Calculated properties

[r2SCAN+rVV10] methylated amorphous SiO2 (a model of SiOCH), with 2.8 Si-CH3 and 1.4 OH per nm², reaction O-H* + PCl3 → O-PCl2* + HCl, 1.45 nm² cell (remark: one patch of a glass that a learned potential made; the slab may have a lower form): H-Cl distance at the transition state (a bond that the reaction forms) = 2.06 Å, P-O distance at the transition state (a bond that the reaction forms) = 2.18 Å, O-H distance at the transition state (a bond that the reaction breaks) = 0.98 Å, P-Cl distance at the transition state (a bond that the reaction breaks) = 2.35 Å, lower bound on the transition state's imaginary frequency = 79 cm-1, zero-point correction to the transition-state energy (relative to the separated reactants) = 0.01 eV
[r2SCAN+rVV10] Ge(001) surface with a 2×1 surface unit cell and Cl termination, reaction H(g) + Cl* → HCl(g) (abstraction by a radical) at a surface Ge atom, surface cell area 2.56 nm²: H-Cl distance at the transition state (a bond that the reaction forms) = 1.96 Å, Ge-Cl distance at the transition state (a bond that the reaction breaks) = 2.21 Å, lower bound on the transition state's imaginary frequency = 431 cm-1
[r2SCAN+rVV10] hydroxylated monoclinic HfO2(-111) with 2.3 terminal and 2.3 bridging OH/nm², reaction O-H* + MoO2Cl2 → O-MoO2Cl* + HCl (first ligand exchange), surface cell area 1.31 nm² (remark: the saddle covers only part of the step): H-Cl distance at the transition state (a bond that the reaction forms) = 2.04 Å, Mo-O distance at the transition state (a bond that the reaction forms) = 2.04 Å, O-H distance at the transition state (a bond that the reaction breaks) = 0.99 Å, Mo-Cl distance at the transition state (a bond that the reaction breaks) = 3.28 Å, lower bound on the transition state's imaginary frequency = 87 cm-1
[r2SCAN+rVV10] wurtzite ZnO(0001) with a bridging hydroxyl coverage of 5.6 OH/nm², reaction O-H* + MoO2Cl2 → O-MoO2Cl* + HCl (first ligand exchange), surface cell area 1.08 nm² (remark: the polar slab has an unscreened field): H-Cl distance at the transition state (a bond that the reaction forms) = 1.65 Å, Mo-O distance at the transition state (a bond that the reaction forms) = 1.85 Å, O-H distance at the transition state (a bond that the reaction breaks) = 1.12 Å, Mo-Cl distance at the transition state (a bond that the reaction breaks) = 3.26 Å, lower bound on the transition state's imaginary frequency = 92 cm-1
[r2SCAN+rVV10] amorphous Al2O3 film surface with an areal OH density of 7.2/nm², reaction O-H* + WCl5 → O-WCl4* + HCl, 1.11 nm² surface unit cell (remark: one patch of a glass that a learned potential made; the slab has a lower form): H-Cl distance at the transition state (a bond that the reaction forms) = 1.49 Å, W-O distance at the transition state (a bond that the reaction forms) = 1.86 Å, O-H distance at the transition state (a bond that the reaction breaks) = 1.29 Å, W-Cl distance at the transition state (a bond that the reaction breaks) = 2.69 Å, lower bound on the transition state's imaginary frequency = 859 cm-1
[r2SCAN+rVV10] Si0.5Ge0.5(100), with OH on each dimer's Si and H on its Ge, on alternate sides of the row, reaction O-H* + MoO2Cl2 → O-MoO2Cl* + HCl (first ligand exchange), surface cell area 1.22 nm² (remark: one random arrangement of the alloy): H-Cl distance at the transition state (a bond that the reaction forms) = 1.48 Å, Mo-O distance at the transition state (a bond that the reaction forms) = 1.97 Å, O-H distance at the transition state (a bond that the reaction breaks) = 1.28 Å, Mo-Cl distance at the transition state (a bond that the reaction breaks) = 2.75 Å, lower bound on the transition state's imaginary frequency = 623 cm-1
[r2SCAN+rVV10] amorphous InGaZnO4 film surface with an areal OH density of 6.9/nm², reaction O-H* + HfCl4 → O-HfCl3* + HCl, 1.16 nm² surface unit cell (remark: one patch of a glass that a learned potential made; the slab has a lower form): H-Cl distance at the transition state (a bond that the reaction forms) = 1.61 Å, Hf-O distance at the transition state (a bond that the reaction forms) = 1.96 Å, O-H distance at the transition state (a bond that the reaction breaks) = 1.14 Å, Hf-Cl distance at the transition state (a bond that the reaction breaks) = 3.69 Å, lower bound on the transition state's imaginary frequency = 49 cm-1, zero-point correction to the transition-state energy (relative to the separated reactants) = -0.05 eV
[r2SCAN+rVV10] 4H-SiC(0001), with one H on each top Si atom, reaction Si-H* + Si2Cl6 → Si-Si(SiCl3)Cl2* + HCl (ligand exchange on a hydrogen-ended surface; SiCl3 = trichlorosilyl), 0.98 nm² cell (remark: on the hexagonally stacked one of this polytype's two terraces): H-Cl distance at the transition state (a bond that the reaction forms) = 1.65 Å, Si-Si distance at the transition state (a bond that the reaction forms) = 3.21 Å, Si-H distance at the transition state (a bond that the reaction breaks) = 2.02 Å, Si-Cl distance at the transition state (a bond that the reaction breaks) = 2.74 Å, lower bound on the transition state's imaginary frequency = 920 cm-1
[r2SCAN+rVV10] Si(110) slab with one H adsorbed on each Si atom of the top layer, reaction Si-H* + PCl3 → Si-PCl2* + HCl, 1.25 nm² surface unit cell: H-Cl distance at the transition state (a bond that the reaction forms) = 1.90 Å, P-Si distance at the transition state (a bond that the reaction forms) = 2.60 Å, Si-H distance at the transition state (a bond that the reaction breaks) = 1.64 Å, P-Cl distance at the transition state (a bond that the reaction breaks) = 2.64 Å, lower bound on the transition state's imaginary frequency = 300 cm-1
[r2SCAN+rVV10] native oxide of Co metal (wurtzite CoO(0001) model, 5.7 bridging OH groups per nm²), reaction O-H* + HfCl4 → O-HfCl3* + HCl, 1.40 nm² surface unit cell (remark: other bonds change too; the saddle covers only an earlier part of the step; the saddle covers only part of the step): H-Cl distance at the transition state (a bond that the reaction forms) = 1.80 Å, Hf-O distance at the transition state (a bond that the reaction forms) = 2.01 Å, O-H distance at the transition state (a bond that the reaction breaks) = 1.03 Å, lower bound on the transition state's imaginary frequency = 74 cm-1
[r2SCAN+rVV10] Cu(100), with half a layer of Cl in fourfold hollows (c(2×2)), reaction SiMe3(NMe2) → C5H14NSi* + H* (by C-H scission, with the H going to the surface's Cl; SiMe3(NMe2) = (dimethylamino)trimethylsilane), 1.01 nm² surface unit cell: H-Cl distance at the transition state (a bond that the reaction forms) = 1.35 Å, C-H distance at the transition state (a bond that the reaction breaks) = 1.88 Å, lower bound on the transition state's imaginary frequency = 144 cm-1
[r2SCAN+rVV10] β-Si3N4(0001) with 6.0 Si-H/nm² and 6.0 NH/nm², reaction N-H* + HfCl4 → N-HfCl3* + HCl, 1.50 nm² surface unit cell: H-Cl distance at the transition state (a bond that the reaction forms) = 1.45 Å, Hf-N distance at the transition state (a bond that the reaction forms) = 2.23 Å, N-H distance at the transition state (a bond that the reaction breaks) = 1.67 Å, lower bound on the transition state's imaginary frequency = 564 cm-1